{"compound": "clean (10-10)-oriented AlN surface", "system": "Si atom (in Cl4Si2; bonded to 2 Cl and Si, and to N of the surface; one of 2 alike) of reacted Si2Cl6 (split into Cl4Si2 (on Al and N) and 2 × Cl (on Al)), θ = 1.08 nm⁻²", "method": "HSE06 ΔSCF on r2SCAN+rVV10 geometries", "remark": "not checked against measurements; other products may be lower", "chemical shift ΔE_b of the silicon 2p3/2 binding energy relative to silicon bonded to 3 chlorine atoms and to silicon in Si2Cl6 vapour [eV]": -1.68}
{"compound": "clean Ru(0001)", "system": "Si atom (bonded to 4 Br) of intact adsorbed SiBr4, θ = 0.99 nm⁻²", "method": "RPBE ΔSCF on r2SCAN+rVV10 geometries", "remark": "not checked against measurements; at best metastable, as a reacted form is lower", "Si 2p3/2 BE shift from Si with 4 bonded Br neighbors in SiBr4 vapor (WF of the adsorbate-free surface added) [eV]": -2.90}
{"compound": "pristine p(2×2)-reconstructed Si(100) with buckled dimers", "system": "Si atom (in C8H21N2Si; bonded to H and 2 N, and to Si of the surface) of reacted SiH2(NHtBu)2 (split into C8H21N2Si (on Si) and H (on Si)), θ = 0.42 nm⁻²", "method": "PBEsol ΔSCF on r2SCAN+rVV10 geometries", "remark": "not checked against measurements; other products may be lower", "core-level Si 2p3/2 binding-energy shift (relative to Si bonded to 2 H and 2 N in gaseous SiH2(NHtBu)2) [eV]": -0.13}
{"compound": "fluorinated wurtzite ZnO(10-10) with 11.9 F per nm²", "system": "Si atom (in Cl3Si; bonded to 3 Cl, and to O of the surface) of reacted SiCl4 (split into Cl3Si (on O) and Cl (on Zn)), θ = 0.75 nm⁻²", "method": "r2SCAN ΔSCF on r2SCAN+rVV10 geometries", "remark": "not checked against measurements; the surface is metastable, as it has a lower form; other products may be lower", "Si 2p3/2 CLS relative to Si coordinated to 4 Cl in an isolated SiCl4 molecule [eV]": -0.24, "initial-state term of ΔE_B(Si 2p3/2) relative to Si attached to 4 Cl in SiCl4 gas [eV]": 0.81, "screening term in ΔE_B(Si 2p3/2) relative to Si bound to 4 Cl in SiCl4(g) [eV]": -1.05}
{"compound": "bare Cu(111)", "system": "Si atom (bonded to 3 H and N, and to 2 Cu of the surface) of intact adsorbed SiH3(NEt2), coverage 1.14 per nm²", "method": "RPBE ΔSCF on r2SCAN+rVV10 geometries", "remark": "not checked against measurements", "core-level Si 2p3/2 binding-energy shift (relative to Si bonded to 3 H and N in gaseous SiH3(NEt2), after adding the adsorbate-free surface's work function) [eV]": -1.29}
{"compound": "clean Mo(110)", "system": "Si atom (bonded to 3 H, and to 3 Mo of the surface) of intact adsorbed SiH3, θ = 0.89 nm⁻²", "method": "RPBE ΔSCF on r2SCAN+rVV10 geometries", "remark": "not checked against measurements; at best metastable, as a reacted form is lower", "Si 2p3/2 BE shift from Si with 4 bonded H neighbors in SiH4 vapor (WF of the adsorbate-free surface added) [eV]": -2.92}